Simulation summary

CoAl2Si2 (C2/m) by Meep, on r2SCAN → dense L/S contrast of the mask 91.0 %, reticle-induced offset in best focus between two pitches 12.2 nm
PbSi3 (P-4m2) by Meep, on r2SCAN → dense L/S contrast of the mask 91.6 %, reticle-induced offset in best focus between two pitches 15.1 nm
Sc3Zr5N8 (R-3m) by Meep, on r2SCAN → dense L/S contrast of the mask 99.8 %, reticle-induced offset in best focus between two pitches 11.0 nm
TiGe2 (Cmcm) by Meep, on r2SCAN → dense L/S contrast of the mask 90.8 %, reticle-induced offset in best focus between two pitches 11.4 nm
LaAgIn5 (P4/mmm) by Meep, on r2SCAN+rVV10 → dense L/S contrast of the mask 93.7 %, reticle-induced offset in best focus between two pitches 17.5 nm
Hf2FeSi2 (C2/m) by Meep, on r2SCAN → dense L/S contrast of the mask 96.5 %, reticle-induced offset in best focus between two pitches 4.9 nm
γ-Ga (Cmcm) by Meep, on r2SCAN → dense L/S contrast of the mask 93.8 %, reticle-induced offset in best focus between two pitches 19.3 nm
Zr2Cd (I4/mmm) by Meep, on r2SCAN → dense L/S contrast of the mask 93.1 %, reticle-induced offset in best focus between two pitches 11.5 nm